DFT results

compound; case; functional; remark; lower limit of log10 of the uptake rate on TiN(100) over that on Si3N4 at 150 °C; lower limit of log10 of the uptake rate on TiN(100) over that on Si3N4 at 250 °C; lower limit of log10 of the uptake rate on TiN(100) over that on Si3N4 at 350 °C; upper bound on log10(r_TiN(100)/r_Si3N4) at 150 °C; upper bound on log10(r_TiN(100)/r_Si3N4) at 250 °C; upper bound on log10(r_TiN(100)/r_Si3N4) at 350 °C
bare (100)-oriented TiN relative to amorphous Si3N4 with surface group densities of 4.3 nm⁻² for NH2 and 4.3 nm⁻² for NH; "initial uptake of RuO4 after the inhibitor trimethoxy(propyl)silane (100 Pa; a layer with a one-molecule gap in each cell wherever it stays), at 10 Pa precursor"; transition-state theory on r2SCAN+rVV10 (no better than guessing on published processes); "this method missed its lab check on sticking probabilities; first steps on ideal surfaces, not a film's selectivity; one patch of a glass that a learned potential made; the limits are for a further step that takes 1 s or no time; the slab has a lower form; this approach missed its lab check on selectivity"; 7.5; 6.9; 6.4; 10.4; 9.2; 8.4